Calculated properties

Crystal  Case  Theory  Remark  Result
Al(Me-amd)I adsorbed on Al/Co-terminated CoAl(110)  Me-amd: N,N'-dimethylacetamidinate  rev-vdW-DF2  a bond is so stretched that an adsorbate may be little more than its pieces  Al-C bond length within the adsorbate 2.36 Å; C-C bond length within the adsorbate 1.49 Å
AlCpCl2 adsorbed on Al/Rh-terminated RhAl(110)  -  rev-vdW-DF2  -  Al-C bond length within the adsorbate 2.16 Å; longest Al-Cl bond length within the adsorbate 2.26 Å